DFT results

compound & system & theory & remark & result \\
\hline
SiOCH model surface of methylated a-SiO₂ (2.8 Si-CH₃/nm², 1.4 OH/nm²) & inhibitor layer of phenylphosphonic acid (bound by PhPO3H2 + OH* → PC6H6O3* + H2O), lateral cell area: 1.45 nm² & ωB97M-V//r2SCAN+rVV10 & r2SCAN+rVV10 missed its lab check on layers' densities and losses; another form might fill its gaps; one patch of a glass that a learned potential made; the slab may have a lower form; this layer may not form & incremental reaction energy per molecule from 0 to 0.7 molecules per nm² -0.70 eV; incremental reaction energy per molecule from 0.7 to 1.4 molecules per nm² 0.39 eV \\
clean W(110) single-crystal surface & ordered monolayer of the phosphonic acid C11H25O3P (R-PO(OH)2 → RPO3H* + ½ H2, R = undecyl) & optB88-vdW on rev-vdW-DF2 geometries & not checked against measurements; a small difference, which magnifies errors & differential reaction energy per molecule from 3.54 to 4.04 molecules/nm² (negative = favorable) -4.2 eV; differential reaction energy per molecule from 4.04 to 4.72 molecules/nm² (negative = favorable) -5.0 eV \\
bare Cu(111) & inhibitor layer of p-toluidine (bound by toluidine → C7H8N* + ½ H2), 1.48 nm² cell & RPBE//r2SCAN+rVV10 & r2SCAN+rVV10 missed its lab check on layers' densities and losses & incremental reaction energy per molecule from 4 to 4.7 molecules per nm² 1.29 eV \\
clean Ta(110) single-crystal surface & ordered monolayer of the carboxylic acid C13H26O2 (R-COOH → RCOO* + ½ H2, R = dodecyl) & r2SCAN+rVV10 on rev-vdW-DF2 geometries & not checked against measurements; a small difference, which magnifies errors; at one density or more, a carboxylate has bent over, and binds through its carbon too & differential reaction energy per molecule from 3.72 to 4.35 molecules/nm² (negative = favorable) -4.3 eV; differential reaction energy per molecule from 4.35 to 5.21 molecules/nm² (negative = favorable) 0.0 eV \\
(001) face of bare monoclinic HfO₂ & ordered monolayer of the phosphonic acid C11H25O3P (R-PO(OH)2 → RPO3H* + H*, R = undecyl, H* on a surface anion) & optB88-vdW on rev-vdW-DF2 geometries & not checked against measurements; a small difference, which magnifies errors; at one density or more, includes a rearrangement of the surface; at one density or more, protons moved, so the layer isn't quite the equation's product & differential reaction energy per molecule from 2.53 to 3.79 molecules/nm² (negative = favorable) -4.3 eV \\
bare Ru(0001) & inhibitor layer of HCOOH (bound by HCOOH → CHO2* + ½ H2), 1.57 nm² cell & optB88-vdW//r2SCAN+rVV10 & r2SCAN+rVV10 missed its lab check on layers' densities and losses & incremental reaction energy per molecule from 5.1 to 6.3 molecules per nm² -1.49 eV; incremental reaction energy per molecule from 6.3 to 7 molecules per nm² -1.46 eV; incremental reaction energy per molecule from 7 to 7.6 molecules per nm² -1.12 eV; incremental reaction energy per molecule from 7.6 to 8.3 molecules per nm² -0.09 eV \\
clean (100) facet of TiN & ordered monolayer of the phosphonic acid C10H6F17O3P (R-PO(OH)2 → RPO3H* + ½ H2, R = 1H,1H,2H,2H-perfluorodecyl) & rev-vdW-DF2 & not checked against measurements; a small difference, which magnifies errors & differential reaction energy per molecule from 2.80 to 3.20 molecules/nm² (negative = favorable) -5.9 eV; differential reaction energy per molecule from 3.20 to 3.74 molecules/nm² (negative = favorable) -3.0 eV \\
clean Au(111) single-crystal surface & ordered monolayer of the thiol C11H24S (R-SH → RS* + ½ H2, R = undecyl) & rev-vdW-DF2 & not checked against measurements; without the metal adatoms that real thiolates bind; without the herringbone reconstruction; a small difference, which magnifies errors & differential reaction energy per molecule from 3.92 to 4.58 molecules/nm² (negative = favorable) -1.5 eV; differential reaction energy per molecule from 4.58 to 5.49 molecules/nm² (negative = favorable) -0.5 eV \\